First-principles data

1. monoclinic gallium sesquioxide, Sb(Ga), octahedrally coordinated Ga site, charge state +2, 1×10²⁰ defects per cm³, excluding scattering by free carriers, lattice constants a > c > b: r2SCAN + T-matrix and Boltzmann transport (remark: this method missed its lab check on dopants that give free carriers; the defect's scattering is probably a little low) κL along a at 300 K 13.1 W/(m·K), b-axis lattice thermal conductivity κ_lat at 300 K 20.7 W/(m·K), κph (⊥ ab, T = 300 K) 17.0 W/(m·K)
2. hexagonal La2O3 (P-3m1), vacancy of La next to interstitial H, in its lowest form at each charge: HSE (remark: not checked against measurements) lowest diagonal component of the elastic dipole tensor in its principal axes, for charge state -2 and a Fermi level at the valence band edge (positive if it swells the crystal) 4.5 eV, elastic dipole tensor, middle principal component, q = -2, EF at VBM, positive if the defect expands the lattice 6.4 eV, P_max(q = -2, EF = E_VBM), largest eigenvalue of the elastic dipole tensor (positive = expansion) 7.8 eV
3. a-InGaZnO (In:Ga:Zn = 2:1:1), O atom (bonded to 2 In, 1 Ga and 1 Zn; 3.78 Å from the defect) at interstitial H (charge +1; as a hydroxyl; nearest metals Ga at 2.3 Å, Zn at 2.5 Å, In at 2.7 Å, Ga at 2.7 Å and Zn at 2.8 Å): HSE06 on r2SCAN geometries (remark: such values missed their lab check; a learned potential made the glass) C_Q(¹⁷O) -3.08 MHz
4. diamond-cubic germanium, Sn(Ge), neutral defects at 1e20 cm⁻³: HSE06 (partly with r2SCAN force constants) + T-matrix and Boltzmann transport (remark: the same calculation in r2SCAN missed its lab check) kL (T = 200 K) 79.7 W/(m·K), kL (T = 400 K) 40.4 W/(m·K), kL (T = 600 K) 27.0 W/(m·K)
5. H₂S adsorbed on hydroxylated bixbyite Y₂O₃(111) with 3.1 × 10¹⁴ bridging OH per cm², coverage 0.52 per nm², reacted: split into SH (on Y) and H (on O), 1 S-H bond opened: RPBE-D3//r2SCAN+rVV10 (remark: not checked against measurements; other products may be lower) reactive adsorption energy E_ads vs. gas-phase adsorbate (more negative = stronger binding) -1.71 eV
6. Ru(0001)-p(2×2)-O (θ = 1/4, hcp sites), surface Ru atom (bonded to 9 Ru, and to N of the adsorbate; 1.1 Å below the adsorbate-free surface's top heavy atom) beside the adsorbed product of the step SiMe3(NMe2) → SiMe3* + NMe2*, adsorbed at a surface density of 0.99 × 10¹⁴ per cm²: r2SCAN+rVV10 (remark: the product may have lower forms) shortest Ru-Ru bond distance 2.54 angstrom, longest Ru–Ru bond length 2.80 angstrom, bond length between surface Ru and adsorbate N 2.14 angstrom
7. Si0.5Ge0.5(100)-(2×1), with one Cl on each dimer atom, etch step (*Ge)SiCl3 + *Ge-Cl → *Ge-*Ge + SiCl4(g), where the two that stay were already bonded before the step (SiCl4 leaving, with a neighbour's Cl; once the site has reacted with 2 HCl), at the Si that starts bonded to Cl at 2.03, Cl at 2.03, Cl at 2.04 and Ge at 2.43 Å, whose 2.43 Å bond breaks, 1.22 nm² cell: r2SCAN+rVV10 (remark: not checked against measurements; includes the strain of a crowded layer; may include the relief of strain in an etched pit; one random arrangement of the alloy) reaction energy (to the adsorbed products, before desorption) 0.25 eV
8. a shorted capacitor of polar (Pca21) ZrO2 (001) between N-ended WN(0001) electrodes, 8 cation planes thick, NiAs-type WN strained to fit the film, abrupt single-domain model, polarization counted from cubic fluorite, planes counted from the interface that the polarization points away from: r2SCAN+rVV10 (remark: not checked against measurements; the electrode is strained by up to 6.8%; an electrode reconstructed) layer-resolved density of states at EF for cation layer 7 0.0012 per eV per cation, layer-resolved density of states at EF for cation layer 8 0.025 per eV per cation
9. transition state of the gas-phase reaction HfCpCl3 + HOSiH2OSiH2OH → Hf(OSiH2OSiH2OH)Cl3 + CpH, singlet path, step 1 of 2; path: direct proton transfer from the second OH; second reactant: a molecular model of a pair of neighbouring silanols; surface modeled: silica: ωB97X-D3(BJ) imaginary frequency ν‡ (absolute value) 1327 cm^-1, internuclear distance R(Hf–O) of the additional bond between the two reactant fragments 2.11 angstrom, Mayer bond order (MBO) of the additional Hf–O bond linking the reactants 0.63, total Hirshfeld charge of the reactant 1 fragment -0.08 e
10. O vacancy with added 2 H near the interface of amorphous HfO2 on monolayer WSe2, 2.0 Å deep in a-HfO₂, measured from interface 1: HSE06+D3(BJ) (remark: one site in one model) net spin polarization N↑ − N↓ in charge state +1 1 μ_B, max. Hirshfeld spin per atom (Hf, q = +1) 0.24 μ_B
11. regular-density glassy SiO₂ (structure created by bond switching), reaction Si-O + HF → Si-F + H-O of one molecule with one Si-O bond, minimum encountered when sampling such bonds: PBE0-D3(BJ) on r2SCAN+rVV10 geometries (remark: the same calculation in r2SCAN+rVV10 missed its lab check on reaction energies; the glass is a bond-switching model) E(product) − E(empty glass) − E(free molecule) -1.15 eV
12. MoSi2 (I4/mmm), cleavage on the (101) plane, C11b structure, cut between atomic planes 0.98 Å apart, with Si outermost on both sides: r²SCAN unrelaxed separation energy at an opening displacement of 1.05 Å 3.282 J/m2, unrelaxed separation energy at an opening displacement of 1.4 Å 4.042 J/m2, unrelaxed separation energy at an opening displacement of 1.9 Å 4.527 J/m2, unrelaxed separation energy at an opening displacement of 2.6 Å 4.801 J/m2, unrelaxed separation energy at an opening displacement of 3.6 Å 4.942 J/m2, unrelaxed cleavage energy at full separation 5.002 J/m2
13. dinickel silicide (Pnma), random substitution of nickel by silicon, 18% of Ni sites, equivalent to 12.0 per 100 total lattice sites, no thermal vibrations, isotropic average: LDA + Kubo-Greenwood on PBEsol geometries (remark: not checked against measurements; many defects may have changed form on relaxing; a cell changed shape, which a film might not allow) residual resistivity ρ0 87.0 micro-ohm cm, residual resistivity per unit defect concentration 7.3 μΩ cm per % of sites
14. amorphous Al₂O₃ with 7.2 OH/nm², reaction C2H6ClOSi* + H* → C2H7ClOSi at a full inhibitor layer of dichlorodimethylsilane (bound by SiMe2Cl2 + H* → SiC2H6Cl* + HCl; 3.6 per nm²), slab cell with a surface area of 1.11 nm²: transition-state theory on optB88-vdW//r2SCAN+rVV10 (remark: r2SCAN+rVV10 missed its lab check on layers' densities and losses; one patch of a glass that a learned potential made; the slab has a lower form) kB T² d ln k_fwd/dT at 250 °C 0.52 eV, log10 of the forward reaction rate constant in s⁻¹, T = 250 °C 7.8, base-10 logarithm of the reverse rate coefficient in s⁻¹ at 250 °C 12.1, activation energy from the local Arrhenius slope for gaseous product desorption at 250 °C 0.78 eV, common logarithm of k_des in s⁻¹ for the volatile product at 250 °C 11.2
15. gaseous Ru(Me-amd)2, name: bis(N,N'-dimethylacetamidinato)ruthenium: PBE0-D3(BJ)//ωB97X-D3(BJ) (remark: not checked against measurements; a ground state's spin is unsure) adiabatic IP 6.00 eV
16. surface-bound SiF₂I₂ on silicon-terminated tetragonal WSi₂(112): detailed balance with unit sticking on optB88-vdW//rev-vdW-DF2 (remark: the same calculation in rev-vdW-DF2 missed its lab check on binding energies) desorption rate constant at 200 °C, log10(k/s⁻¹) 10.6, desorption rate constant at 300 °C, log10(k/s⁻¹) 11.6, desorption rate constant at 400 °C, log10(k/s⁻¹) 12.3
17. RuTi (Pm-3m), Co on Ti's site: PBEsol on r2SCAN geometries (remark: not checked against measurements) E_sol(Co), μ_Co = E_bulk(Co), μ_Ti = E_bulk(Ti) 2.25 eV
18. gas-phase dissociation SiF(OMe)2⁺ → SiF(OMe) + OCH3⁺ (rearranged): ωB97M-V//ωB97X-D3(BJ) (remark: not checked against measurements) D(0 K) 2.98 eV
19. reaction of the F⁻ anion with In(OH)F(H₂O)–NHIn(OH)₂(H₂O) (model compound for InN) that cleaves the In–N linkage in water, extra explicit waters: 3, etchant: 1 M, path: new group binds to the metal first: ωB97M-V/SMD//B3LYP-D4 (remark: this method missed its lab check; the metal has fewer neighbors than in many solids, so may react far more easily than its film; the metal may hold too few waters; ωB97M-V's barriers on metals are below measured ones; forms with a further bridge, which can be much lower, were left out) effective activation Gibbs energy at 25 °C (maximum rise above the lowest preceding minimum, reactants included) 65.1 kJ mol⁻¹, log10 of the reaction rate per bond in 1/s from the Eyring equation at 25 °C with 1 M etchant 1.4
20. gas-phase abstraction from Al(CH₃)₃ by OH to form Al(CH₂)(CH₃)₂ and H₂O: CCSD(T)//ωB97X-D3(BJ) enthalpy of reaction at 298 K -86.7 kJ mol⁻¹
21. zircon-type hafnium(IV) silicate, Vac(Si), charge +1, spin 3/2, about Cs symmetry, nucleus: O with 1 O at 1.31 Å and 2 Hf at 2.21 to 2.84 Å, 6.54 Å from the atom with the most spin: HSE (remark: this charge is never the stable one; a lower, rearranged state exists; the state is in doubt; the ground state is unsure) smallest-magnitude principal value of the ¹⁷O hyperfine tensor 15.1 MHz, ¹⁷O principal hyperfine coupling constant (middle by magnitude) 17.3 MHz, largest-magnitude principal value of the ¹⁷O hyperfine tensor -75.5 MHz, A_iso^core(¹⁷O) 25.5 MHz
22. gas-phase reaction TeCl2 → TeCl + Cl: a collision-limit estimate on ωB97M-V//PBE0-D3(BJ) (remark: not checked against measurements; spin-orbit coupling is treated only roughly) log10(k∞,max/s⁻¹) at 200 °C -11.4, log10(k∞,max/s⁻¹) at 300 °C -6.7, log10(k∞,max/s⁻¹) at 400 °C -3.3
23. gaseous nPrNH2⁺, doublet, cation of: propylamine: ωB97X-D3(BJ) zero point energy (ZPE) 3.275 eV
24. rutile TiO₂ with 1 N_O and 1 H_i per 16-f.u. cell, lowest-energy configuration found, relaxed to zero stress, space group Cm, parent rutile axes with a ≤ b: r2SCAN+rVV10 (remark: not checked against measurements; the rutile cell can't hold a distortion that may lower it) unit-cell edge length a 4.565 angstrom, unit cell parameter b 4.627 angstrom, c-axis length 2.955 angstrom, Vf.u. 31.21 Å3, max. cell-angle deviation from 90° 0.1 °
25. tetragonal strontium titanium trioxide, Hf(Ti), charge 0, atom: O with 1 Ti at 1.93 Å, 1 Hf at 2.03 Å and 4 Sr at 2.65 to 2.95 Å, 2.0 Å from the defect: HSE06 ΔSCF on r2SCAN geometries (remark: such values missed their lab check) O 1s binding energy shift with respect to the corresponding site in the pristine bulk 0.13 eV, O 1s core-level binding energy shift relative to the average over O sites in the perfect crystal 0.14 eV
26. gas-phase reaction TeBr2 + H2O → TeBr(OH) + HBr: transition-state theory on PBE0-D3(BJ) (remark: not checked against measurements; the saddle lies below the separated products; the barrier from the reactants' complex may be much higher) log10(k′/s⁻¹), with k′ the pseudo-first-order rate constant at 100 Pa co-reactant and 200 °C -4.8, log10(k′/s⁻¹), with k′ the pseudo-first-order rate constant at 100 Pa co-reactant and 300 °C -3.5, log10(k′/s⁻¹), with k′ the pseudo-first-order rate constant at 100 Pa co-reactant and 400 °C -2.6
27. rutile TiO2 with 2 Al for Ti and 1 O vacancy in 8 formula units, lowest arrangement found, (001) film at 0% biaxial strain, space group Cm, the ideal rutile cell's axes a ≤ b, single domain at 0 K and fixed strain: DFT-LDA (remark: the same calculation in r2SCAN+rVV10 missed its lab check; undoped rutile TiO2 comes out much too soft) secant permittivity along the film normal between ±1 MV/cm 66.1, out-of-plane ΔP at 1 MV/cm (stiffer polarity) 5.56 μC cm⁻², ESD (1 MV/cm, field normal to film, stiffer sense) 2.71 J/cm³
28. free-standing ZrO₂ slab (parent phase: monoclinic P21/c, orientation: (011), cation layers: 8), H₂O uptake: 4 per 38 Å² per face: one-shot HSE06 on r2SCAN+rVV10 orbitals and geometries (remark: not checked against measurements; some molecules are loosely bound and turn easily; sensitive to the arrangement of H; the k-mesh can miss a band edge) ionisation energy I (mean of top and bottom faces) 6.11 eV, electron affinity averaged over both surfaces 0.69 eV, computed Eg (counting any surface states) 5.42 eV
29. gaseous Al(vinyl)Cl, name: chloro(vinyl)aluminium: ωB97M-V without VV10//ωB97X-D3(BJ) (remark: not checked against measurements) α_iso (static, electronic) 11.2 Å3
30. ruthenium monoaluminide (Pm-3m), Al-site Ni at the (110) generalized stacking fault, at the energy maximum along the [001] slip path,: RPBE on r2SCAN geometries (remark: not checked against measurements; the reference site may not be converged; this method finds another magnetic state; the straight path's top, though a path that relaxes sideways is lower) E_seg at the site nearest the fault plane, negative for binding 0.567 eV, segregation energy at the lowest-energy site near the fault (negative = bound) 0.002 eV
31. free-standing Hf₀.₅Zr₀.₅O₂ slab (parent phase: monoclinic P21/c, orientation: (011), cation layers: 3), plane-by-plane Hf/Zr ordering, uncovered surfaces: one-shot HSE06 on r2SCAN+rVV10 orbitals and geometries (remark: not checked against measurements) γ_surf (mean of both faces) 1.62 J/m2, E − E(bulk monoclinic P21/c) 1264.2 meV per cation
32. aqueous cleavage of the Si-Si bond of SiH(OH)-SiH2 in the ring SiH(OH)(SiH2)3 (a cluster model of amorphous silicon) by OH⁻, extra explicit waters: 3, etchant: 1 M, mechanism: associative: DLPNO-CCSD(T)/CBS//B3LYP-D4 plus ωB97M-V/SMD solvation (remark: this method missed its lab check) free energy of the product complex with respect to the isolated reactants at 25 °C -147.2 kJ mol⁻¹